{"formula": "the reaction HCOOH* → HCOO* + H* on Ru(0001) precovered with 1.3 hfac per nm²", "case": "1.59 nm² cell, hfac: hexafluoroacetylacetonate", "xc": "rev-vdW-DF2", "remark": "this method missed its lab check on clean surfaces' barriers; an adsorbed state may be short-lived", "reaction barrier measured from the adsorbed reactant [eV]": 0.54}
{"formula": "Ni(111) (clean surface)", "case": "surface Ni atom (bonded to H and 9 Ni; level with the adsorbate-free surface's top heavy atom; one of 2 alike) beside reacted EtSH (split into C2H5S (on Ni) and H (on Ni)), 1.20 nm⁻² coverage", "xc": "RPBE ΔSCF on r2SCAN+rVV10 geometries", "remark": "its lab check passed, but had no case like this; other products may be lower; about the mean of a spin-split line", "Ni 2p3/2 core-level shift with respect to the substrate line [eV]": -0.18}
{"formula": "erbium-doped ZrO2 in the polar Pca2_1 phase, Er on 6.25% of cation sites with compensating V_O on 1.56% of O sites", "case": "film orientation (001), biaxial strain 0%, one Zr30Er2O63 SQS, switching path: uniform, polar ↔ spacer layer swap", "xc": "r2SCAN+rVV10", "remark": "not checked against measurements", "polarization reversal barrier [meV per formula unit]": 34.4, "E_reversed − E_initial (dopants fixed in place) [meV per formula unit]": 15.4, "spontaneous polarization Ps (half the switched charge along c) [μC cm⁻²]": 48.0}
{"formula": "amorphous In-Ga oxide (In:Ga = 1:2)", "case": "Ga atom (bonded to 5 O at 1.87 to 2.12 Å) (the lower in coupling of 2 such), defect-free, quenched sample 3", "xc": "HSE06 on r2SCAN geometries", "remark": "such values missed their lab check; a learned potential made the glass", "nuclear quadrupole coupling constant C_Q of ⁷¹Ga [MHz]": -14.9}
{"formula": "HCHO adsorbed on Mo(110) precovered with 2.3 acac per nm²", "case": "1.75 nm² cell, acac: acetylacetonate", "xc": "rev-vdW-DF2", "remark": "this method missed its lab check on clean surfaces; the layer has a lower arrangement that the search missed", "energy of adsorption (negative = exothermic) [eV]": -2.02}
{"formula": "amorphous In-Ga-Zn-O (In:Ga:Zn = 1:3:6)", "case": "O atom (bonded to 1 In, 2 Ga and 1 Zn; 3.91 Å from the defect) at interstitial H (charge -1; as H on metal; nearest metals Zn at 1.6 Å, Zn at 1.8 Å, Ga at 2.5 Å, Zn at 3.1 Å and Zn at 3.3 Å)", "xc": "LAK on r2SCAN geometries", "remark": "such values missed their lab check; a learned potential made the glass; usually not the lowest form at this charge", "¹⁷O C_Q [MHz]": 3.00}
{"formula": "the gas-phase dissociative ionization e⁻ + NbF4(OiPr) → NbF4⁺ + OiPr + 2 e⁻", "xc": "B2GP-PLYP-D3(BJ)//ωB97X-D3(BJ)", "remark": "not checked against measurements", "thermodynamic energy threshold E_thr at 0 K [eV]": 12.37}
{"formula": "N_O near the a-HfO2/a-InGa3Zn2O8 interface", "case": "site with 1 Ga, 1 Hf and 1 Zn neighbors in amorphous InGa3Zn2O8, 0.6 Å away from interface 1", "xc": "DFT-HSE06", "remark": "one site in one model; the glass itself may hold the carrier; includes a wider rearrangement of the stack; not converged with the cell's size; an unsure charge correction; this method missed its lab check", "(+5/+3) charge transition level above the VBM of amorphous InGa3Zn2O8 [eV]": 2.35, "EC − Et (+5/+3, a-InGa3Zn2O8) [eV]": 0.51, "(+5/+3) charge transition level above the VBM of amorphous HfO2 [eV]": 1.80, "EC − Et (+5/+3, a-HfO2) [eV]": 3.75}
{"formula": "As dangling bond backed by one each of As, Ga and In, with an OH group added, near the interface of Al2O3 on As-terminated In0.5Ga0.5As(001)", "case": "1.3 Å into In0.5Ga0.5As from its As-terminated (001) underside, which forms interface 2 with Al2O3", "xc": "DFT-HSE06", "remark": "one site in one model; the site was built around H, so may be tight; a lower structure may be missing; the passivant doesn't stay bonded at the defect; the defect moves or rebonds away from this site; its depth differs with its charge; not checked against measurements", "passivation energy with atoms taken from or released to O2 and H2 molecules, EF at mid-gap of In0.5Ga0.5As (negative exothermic) [eV]": -2.75, "passivation energy using H2O, liberating 1/2 H2, negative when exothermic, with EF at gap centre of In0.5Ga0.5As [eV]": -0.13}
{"formula": "3C-SiC", "case": "rhodium-for-silicon substitution (Rh(Si)), 3C polytype, charge -1, spin 1, about Cs symmetry, nucleus: Rh with 4 C at 2.02 Å, part of the defect and with the most spin", "xc": "DD-PBE0 on HSE06 geometries", "remark": "the ground state is unsure", "net unpaired spin inside the atomic Voronoi polyhedron [electrons]": 0.515}
{"formula": "pristine (0001) facet of β-phase Si3N4", "case": "C atom (bonded to 2 C and F) of intact adsorbed hexafluorobutadiene, 0.67 nm⁻² coverage", "xc": "r2SCAN+rVV10", "remark": "the surface is metastable, as it has a lower form; at best metastable, as a reacted form is lower", "length of the shortest carbon–carbon bond [Å]": 1.32, "max. C-C bond distance [Å]": 1.51, "C–F bond length [Å]": 1.45, "vertical distance above the highest heavy atom of the adsorbate-free surface [Å]": 2.0}
{"formula": "amorphous Ga-Zn oxide (Ga:Zn = 1:5)", "case": "O atom (bonded to 2 Ga and 1 Zn; 3.11 Å from the defect) at interstitial H (charge -1; as H on metal; nearest metals Zn at 1.6 Å, Zn at 1.7 Å, Zn at 2.5 Å, Zn at 3.0 Å and Ga at 3.0 Å)", "xc": "LAK on r2SCAN geometries", "remark": "such values missed their lab check; a learned potential made the glass; usually not the lowest form at this charge; includes a lasting rearrangement of the glass", "¹⁷O C_Q [MHz]": 4.77}
{"formula": "β-Ga2O3", "sg": "C2/m, no. 12", "case": "iron–lithium defect pair (Fe(Ga)–Li(i)), charge +1, spin 5/2, on the Ga site with 6 O at a mean 2.00 Å, about C1 symmetry, nucleus: O with 3 Ga at 1.86 to 2.11 Å and 1 Fe at 2.05 Å, 2.05 Å from the atom with the most spin", "xc": "PBEsol on HSE06 geometries", "isotropic ¹⁷O HFCC [MHz]": -10.1, "anisotropic ¹⁷O hyperfine coupling constant b (A∥ = a + 2b) [MHz]": -2.91, "quadrupolar coupling constant χ of oxygen-17 [MHz]": -2.65, "net unpaired spin inside the atomic Voronoi polyhedron [electrons]": 0.106}
{"formula": "the reaction SiHCl3* → SiHCl2* + Cl* on Si-terminated C54-TiSi2(111) precovered with 8.8 Si per nm²", "case": "1.36 nm² cell", "xc": "optB88-vdW//rev-vdW-DF2", "remark": "the same calculation in rev-vdW-DF2 missed its lab check on clean surfaces' barriers", "reaction barrier measured from the adsorbed reactant [eV]": 0.92, "reverse barrier height, Eb,rev, from products at infinite separation on the surface [eV]": 1.35, "apparent activation barrier, referenced to the gas-phase reactant [eV]": 0.43}
{"formula": "ZnInGaO4", "sg": "R3m, no. 160", "case": "tantalum-for-gallium substitution (Ta(Ga)), modeled as ordered, q = +2 defects at 1E20/cm³, no phonon scattering by electrons or holes", "xc": "HSE06 (partly with r2SCAN force constants) + T-matrix and Boltzmann transport", "remark": "the same calculation in r2SCAN missed its lab check on dopants that give free carriers; the defect's scattering is probably a little low; the real, disordered material conducts heat much less well", "⟨τph-def⁻¹⟩ at 1.5 THz [ns⁻¹]": 3.2}
{"formula": "Ba5Ti4O13", "sg": "Fmm2, no. 42", "xc": "DFT-PBEsol", "remark": "this method missed its lab check", "computed bandgap [eV]": 2.14}